{"compound": "CH₃CH₂OH* → CH₃CHOH* + H* on Rh(111) with 2.5 Me-amd per nm²", "system": "1.57 nm² cell, Me-amd: N,N'-dimethylacetamidinate", "method": "harmonic transition-state theory on optB88-vdW//rev-vdW-DF2", "remark": "the same calculation in rev-vdW-DF2 missed its lab check on clean surfaces' barriers; any barrier to entering the layer is left out", "log10 of the reactive sticking coefficient at 300 °C, neglecting site blocking by the layer": -2.5}
{"compound": "CH₃CH₂I* → C₂H₅* + I* on Ru(0001) precovered with 1.3 dmpd nm⁻²", "system": "1.59 nm² cell, dmpd: 2,4-dimethylpentadienyl", "method": "harmonic transition-state theory on rev-vdW-DF2", "remark": "this method missed its lab check on clean surfaces' barriers; any barrier to entering the layer is left out; further bonds break past the saddle", "log10 of the reactive sticking coefficient at 300 °C, neglecting site blocking by the layer": 0.0}
{"compound": "the reaction SiH(CH3)3* → Si(CH3)3* + H* on Mo(110) precovered with 10.7 F per nm²", "system": "1.12 nm² cell", "method": "harmonic transition-state theory on optB88-vdW//rev-vdW-DF2", "remark": "the same calculation in rev-vdW-DF2 missed its lab check on clean surfaces' barriers; the layer has a lower arrangement that the search missed; the layer rearranges into a higher form than its reference, and a lower one may exist; any barrier to entering the layer is left out; may be too fast, as any rise to the separated fragments isn't counted", "log10 of the reactive sticking coefficient at 300 °C, neglecting site blocking by the layer": 0.0}
{"compound": "elementary step IrCl(CO)₃* → Ir(CO)₃* + Cl* on CH₃-covered Ir(111) with 5.8 preadsorbed CH₃ per nm²", "system": "supercell area of 1.03 nm²", "method": "harmonic transition-state theory on optB88-vdW//rev-vdW-DF2", "remark": "the same calculation in rev-vdW-DF2 missed its lab check on clean surfaces' barriers; no saddle, as the path falls straight to the products; may be too fast, as any rise to the separated fragments isn't counted", "log10 of the reactive sticking coefficient at 300 °C, neglecting site blocking by the layer": 0.0}